DFT results

Calculations on Ti2GaC (space group R3m) with PET-OMat-S (machine-learned potential) yield a volume per atom of 13.9 A^3/atom.
With HISS, we obtain for In₅N₂PAs₂ (space group R3m, no. 160) ((0001) plane strained biaxially by +0.8%) a calculated bandgap energy of 0.00 eV.
With AK13, we obtain for Al₂SiSe (space group I-42d, no. 122) a calculated bandgap energy of 2.38 eV.
With DFT (PBEsol), we obtain for CsNO₂ (space group C2, no. 5) (remark: without LO-TO splitting) a maximum zone-center phonon frequency (no LO-TO splitting) of 1324 cm-1.
Calculations on FrPdO2 (space group Cmcm) with DFT (r2SCAN) yield a density of states within about 0.2 eV of the Fermi energy of 0.675 states/eV per atom.
Calculations on OsGa3 (space group P42/mnm) (+2.4% biaxial strain in the (001) plane, other dimensions held) with hybrid DFT (HSE06) yield a calculated minimum direct band gap of 1.419 eV.
Calculations on Zr2TiS6 (space group C2/m) with rVV10 yield a calculated bandgap energy of 0.41 eV.
Calculations on InAl₂N₃ (space group P3m1, no. 156) (+1% uniaxial strain parallel to [0001]) with DFT (PBEsol) (remark: without LO-TO splitting) yield a maximum zone-center phonon frequency (no LO-TO splitting) of 768 cm-1.
With r2SCAN+D3(BJ), we obtain for XeCl₂ (space group I4/mmm, no. 139) a lowest q = 0 optical phonon frequency ν_opt (minus sign if imaginary) of 58.99 cm-1.
With DFT (r2SCAN), we obtain for RbK₄F₅ (space group C2/m, no. 12) a volume per atom of 19.5 A^3/atom.
With r2SCAN+rVV10, we obtain for CaZnO₂ (space group P-4m2, no. 115) a CBM effective mass of 0.29 mₑ.
Calculations on Sr2PdPt (space group R3m) (on the lattice of Sr2PdCu) with MS0 yield a density of states within about 0.2 eV of the Fermi energy of 0.625 states/eV per atom and an average electron speed at the Fermi level of 2.896 10⁵ m/s.
With SCAN, we obtain for InNi2Si2 (space group I4/mmm) (on the lattice of MgNi2Si2) a density of states within about 0.2 eV of the Fermi energy of 0.509 states/eV per atom.
With DFT (r2SCAN), we obtain for Zr3AgAu5Al3 (space group Imm2) a calculated bandgap energy of 0.00 eV.
With DFT (r2SCAN), we obtain for Pd9Mg2Zn (space group P-3m1) a calculated bandgap energy of 0.00 eV.
With DFT (r2SCAN), we obtain for Sr₂RhAg (space group P4/mmm, no. 123) an average electron speed at the Fermi level of 5.385 10⁵ m/s, a polarization-averaged intraband plasma energy of 3.528 eV, an ab-plane unscreened plasma frequency of 3.453 eV, a Drude plasma frequency for light polarized along c of 3.673 eV, a product of resistivity and electron mean free path, averaged over directions of 27.36 10⁻¹⁶ Ω m² and a ρλ figure of merit for basal-plane transport of 26.23 10⁻¹⁶ Ω m².
With hybrid DFT (HSE06), we obtain for Ir2Rh3Al5 (space group P4/mmm) a calculated bandgap energy of 0.00 eV.
Calculations on Zr₂RuZn (space group P4/mmm, no. 123) with r2SCAN+rVV10 (remark: doubtful) yield an average electron speed at the Fermi level of 3.680 10⁵ m/s.
With DFT (r2SCAN), we obtain for Ba₃Sr₄O₇ (space group Immm, no. 71) (-1.2% uniaxial strain parallel to [001]) an elastic strain energy of 0.999 meV per atom and a σ_uniaxial (tensile > 0) of -1.414 GPa.
With PET-OMAD-S (machine-learned potential), we obtain for CuInGa₄Se₈ (space group P-42m, no. 111) a polycrystalline shear modulus in the Voigt-Reuss-Hill approximation of 22.64 GPa, an E_Hill of 57.17 GPa, an elastic stiffness coefficient c11 of 61.33 GPa, an elastic stiffness coefficient c12 of 38.81 GPa, an elastic stiffness coefficient c13 of 27.05 GPa and an elastic stiffness coefficient c33 of 55.38 GPa.
Calculations on CsRb2Ir3Te6 (space group Cm) with DFT (r2SCAN) yield a lowest q = 0 optical phonon frequency ν_opt (minus sign if imaginary) of 53.74 cm-1.
Calculations on PdMg₅ (space group P-62m, no. 189) with DFT (r2SCAN) yield an intrinsic resistivity at 300 K of 6.5 μΩ-cm.
With DFT (r2SCAN), we obtain for CaPdO₃ (space group P6₃22, no. 182) (remark: without LO-TO splitting) a maximum zone-center phonon frequency (no LO-TO splitting) of 617 cm-1.
Calculations on WRuNi2 (space group I-4m2) with DFT (r2SCAN) yield a phonon-induced electrical resistivity parallel to the basal plane at 300 K of 21.95 μΩ-cm, a phonon contribution to the c-axis resistivity at 300 K of 15.66 μΩ-cm, an EPC constant λ of 0.325 and an electron MFP at 300 K of 6.023 nm.
With DFT (LDA), we obtain for Ga₂SnPbSe₂ (space group R3m, no. 160) a calculated bandgap energy of 0.00 eV.
Calculations on VRu2Zn (space group P4/mmm) (-1% uniaxial strain along [110]) with hybrid DFT (HSE06) yield a density of states within about 0.2 eV of the Fermi energy of 0.466 states/eV per atom, an average electron speed at the Fermi level of 4.745 10⁵ m/s, an elastic strain energy of 1.306 meV per atom and a σ_uniaxial (tensile > 0) of -3.215 GPa.
With r2SCAN+D3(BJ), we obtain for K2SeO3 (space group P-3m1) a total (electronic + ionic) dielectric constant of 9.5.
Calculations on wolframite-type NiMoO₄ (+2.4% uniaxial strain parallel to [100]) with PET-OMat-S (machine-learned potential) (remark: not the ground state) yield an elastic strain energy of 2.851 meV per atom and a σ_uniaxial (tensile > 0) of 3.524 GPa.
With rVV10, we obtain for HgTeSeS (space group C2/m) (remark: doubtful: the gap is so narrow that the bands may be inverted) a harmonic average of the effective mass of holes over crystal directions of 0.445 mₑ.
Calculations on MgPb₃S₄ (space group P3m1, no. 156) with DFT (r2SCAN) yield a CBM effective mass of 0.55 mₑ.
Calculations on MoSe₃ (space group P6₃22, no. 182) with DFT (r2SCAN) (remark: doubtful: the cell's symmetry or starting geometry may have kept it from a lower structure) yield a density of states within about 0.2 eV of the Fermi energy of 0.650 states/eV per atom.
With DFT (PBEsol), we obtain for Be₃HgTe₄ (space group P-43m, no. 215) a volume per atom of 25.0 A^3/atom.